## MoP in P-6m2, Ge impurity, rich limits from the elemental reference phases or the onset of spontaneous vacancy formation, neglecting secondary compound phases
optB86b-vdW on r²SCAN geometries results
remark: the same calculation in r2SCAN missed its lab check; this route is in doubt
equilibrium activation energy for diffusion by the Mo vacancy mechanism, relative to its most stable site (Mo-rich limit): 9.74 eV
activation energy for Mo-vacancy-mediated diffusion at equilibrium under P-rich conditions, referenced to the most stable site: 5.62 eV

## MoF5* → MoF4* + F* on Mo(110) precovered with 10.7 O/nm², surface cell area 1.12 nm²
rev-vdW-DF2 results
remark: this method missed its lab check on clean surfaces' barriers; the layer has a lower arrangement that the search missed; the barrier may be too high, as the path starts above the reactants' lowest state; the layer rearranges into a higher form than its reference, and a lower one may exist
Ea,app (from the gas-phase reactant): -0.84 eV
transition-state energy relative to that on the clean surface, both referenced to the gas phase: 3.07 eV